First-principles data

crystal & space group & case & theory & electron affinity χ [eV] \\
\hline
Hf$_2$TiS$_4$Se$_2$ & C2/m & freestanding sheet, layer count 2 & HSE12s & 5.26 \\